Calculated properties

compound	symmetry	case	functional	remark	mean transverse strain [%]
AlGaO3	R3c	+0.5% uniaxial strain along [0001]	DFT-PBEsol	doubtful	-0.104